Computed values

- calcium nickel silicide (CaNiSi2) in #63, (100) slab, top layer CaNiSi2, then CaNiSi2: r²SCAN surface formation energy 1.2 J m⁻²
- Ag0.75Cu0.25AlSe2 in #122, random substitutional alloy: r²SCAN average Cu–Se nearest-neighbor distance 2.46 angstrom, average Ag–Se nearest-neighbor distance 2.65 angstrom
- scandium tin oxide (Sc6Sn2O) in #225, (111) slab, top layer half a layer of O, then Sc3Sn: r²SCAN work function Φ 3.6 eV
- Ba3Ge2N2 in #11, (100) slab, top layer Ge, then Ba: r2SCAN+rVV10 vertical relaxation of surface germanium (negative towards the centre of the slab) -0.15 angstrom
- B2Fe4MnSi in #140, (110) slab, top layer 2 Fe, then Mn2Si2: r²SCAN work function Φ 4.5 eV
- β-N4Si3, antisite Si on the N sublattice: HSE06 (remark: shallow levels aren't counted) highest stable charge state 2 e, lowest stable charge state -1 e
- As2CoO6 in #162, (10-12) slab, top layer O, then As: r2SCAN+U site-projected magnetic moment of the outermost Co atoms 2.57 Bohr magnetons
- LiMg4Os2H13 in P63/mmc, interstitial H: r2SCAN with HSE06 band edges ε(+/-) − E_v 2.89 eV, E_c − ε(+/-) 1.70 eV
- copper zinc aluminum telluride (CuZn2AlTe4) in #121, In replacing Zn: HSE06 ε(+/-) − E_v 1.70 eV, E_c − ε(+/-) 0.56 eV
- barium phosphide (BaP8) in #2, C replacing P, 2i site at (0.1, 0.73, 0.96): r2SCAN with HSE06 band edges number of unpaired electrons (q = +1) 0.00, number of unpaired electrons (q = 0) 1, number of unpaired electrons (q = -1) 0.00
- yttrium titanium nitride (YTi4N6) in #63, (001) slab, top layer N, then Ti: r²SCAN work function Φ 4.3 eV
- ordered Mg0.2Cd0.8Te in #119, (001) slab, top layer half a layer of Cd, then Te, Cd, Te and Mg, from the bulk band edges: r2SCAN+rVV10 EA 3.9 eV
- CuInGeSe4 in I-4, Mg on In's site: HSE06 ε(0/-) − E_v 0.07 eV, E_c − ε(0/-) 1.67 eV
- BO3SbSr3 in #194, Si replacing B: r2SCAN with HSE06 band edges ZPL energy for hole capture by the -1 charge state 1.66 eV, Franck–Condon relaxation energy on hole trapping by the -1 charge state 0.72 eV, average phonon energy for hole capture in charge state -1 54 meV, classical hole capture barrier (q = -1) 0.30 eV, PL peak position for radiative hole capture by the -1 charge state 0.93 eV, PL FWHM (300 K, hole capture, initial charge -1) 0.53 eV
- TeO2 in Ima2, (110) surface, ending in O over Te, from the bulk band edges: r²SCAN EA 3.2 eV
- MgCd3Se4 in P-43m: r2SCAN+rVV10 calculated energy band gap 1.6 eV